CuInTe2 (copper indium telluride) (space group No. 12) by PBE => density of states within about 0.2 eV of the Fermi energy 0.661 states/eV per atom, avg. Fermi velocity v_F 5.751 10⁵ m/s
HfNb4C5 (space group No. 166), +1.2% (0001) biaxial strain by PBE => strain energy E_s 5.681 meV/atom, average in-plane stress (σ_xx + σ_yy)/2 (tensile > 0) 6.712 GPa
zinc-blende cadmium telluride, -0.5% strain applied along the [001] axis by PBE => frequency of the lowest Γ-point optical mode (negative values denote imaginary frequencies) 144.1 cm-1
RbLiTaNbO6 (space group No. 160) by LDA => hole effective mass (harmonic mean over directions) 1.564 mₑ
ScB7N8 (space group No. 44) by PBE+D3(BJ) => mean atomic volume 9.5 Å³/atom
SrGeCO (space group P3m1) by SCAN => theoretical smallest direct gap 1.653 eV
SnO (tin monoxide) (space group No. 31), uniaxial [001] strain of +1%, laterally clamped by GLLB-SC => theoretical smallest direct gap 2.945 eV; vs experiment: unstrained SnO (P4/nmm): smallest direct gap = 2.27 eV
Sc2ZrNbAg4 (space group Pmm2) by PET-OMat-S (machine-learned potential) => compression modulus 92 GPa
B1 potassium hydride by HSE06@PBE => theoretical bandgap energy 4.50 eV
SnGe2Si2 (space group No. 160), -3.6% (0001) biaxial strain by PET-OMAD-S (machine-learned potential) => strain energy E_s 19.55 meV/atom, average in-plane stress (σ_xx + σ_yy)/2 (tensile > 0) -3.058 GPa
WSe2 (tungsten diselenide), two-dimensional crystal by PBE (remark: without LO-TO splitting) => maximum zone-center phonon frequency (no LO-TO splitting) 254 cm-1
TiNbAlC (space group No. 187), +0.8% (0001) biaxial strain by LDA => theoretical bandgap energy 0.00 eV
HfMoO5 (space group No. 107) by r2SCAN => theoretical smallest direct gap 1.315 eV
Cu3NbSe3S (space group R3m) by PBE => theoretical smallest direct gap 1.862 eV
WPtS2Se2 (space group No. 12) by r2SCAN => density of states within about 0.2 eV of the Fermi energy 0.423 states/eV per atom
Hf2SnSiO8 (space group No. 47) by PBEsol => hole effective mass (harmonic mean over directions) 2.067 mₑ